{"compound": "Sn2ZrTiO6", "space_group": "Amm2", "system": "+1.5% (001) biaxial strain, out-of-plane dimension fixed", "method": "r2SCAN meta-GGA", "average distance from each atom to its closest neighbor [Å]": 1.972, "minimum first-shell distance around Sn [Å]": 2.153, "first-shell Sn bond distance (max.) [Å]": 2.593}
{"compound": "NbWS2Te2", "system": "sheet, biaxial strain ε∥ = +1%", "method": "r2SCAN meta-GGA", "average distance from each atom to its closest neighbor [Å]": 2.536, "thickness between the outermost atoms [Å]": 3.326, "minimum first-shell distance around Nb [Å]": 2.449, "first-shell Nb bond distance (max.) [Å]": 2.810}
{"compound": "Cu3In5Sn3Sb", "space_group": "Amm2", "system": "+1.6% [010] uniaxial strain, lateral dimensions fixed", "method": "DFT (PBEsol)", "average distance from each atom to its closest neighbor [Å]": 2.746, "minimum first-shell distance around In [Å]": 2.696, "first-shell In bond distance (max.) [Å]": 3.527}
{"compound": "Mg2Sn (dimagnesium stannide)", "space_group": "P6_3/mmc", "system": "same cell size and shape as Ti2Sn", "method": "DFT (PBEsol)", "average distance from each atom to its closest neighbor [Å]": 2.734, "Mg-site bond distance averaged over the first neighbor shell [Å]": 2.964}
{"compound": "α-cristobalite silicon(IV) oxide", "system": "+2.4% [100] uniaxial strain, lateral dimensions fixed", "method": "DFT (PBEsol)", "average distance from each atom to its closest neighbor [Å]": 1.619, "minimum first-shell distance around Si [Å]": 1.619, "first-shell Si bond distance (max.) [Å]": 1.621}
{"compound": "KBi2", "space_group": "Fd-3m", "system": "+3.6% biaxial strain in the (001) plane, other dimensions held", "method": "r2SCAN meta-GGA", "average distance from each atom to its closest neighbor [Å]": 3.617, "minimum first-shell distance around K [Å]": 3.982, "first-shell K bond distance (max.) [Å]": 4.231}
{"compound": "rhombohedral BiAlO3", "system": "shear strain of +1.8% between the [0001] and [1-100] directions", "method": "DFT (PBE)", "average distance from each atom to its closest neighbor [Å]": 1.980, "minimum first-shell distance around O [Å]": 1.893, "first-shell O bond distance (max.) [Å]": 2.027}
{"compound": "ScAlO3", "space_group": "R3c", "system": "-3.6% uniaxial strain along [0001], other dimensions held", "method": "DFT (PBEsol)", "average distance from each atom to its closest neighbor [Å]": 1.897, "minimum first-shell distance around Sc [Å]": 2.045, "first-shell Sc bond distance (max.) [Å]": 2.210}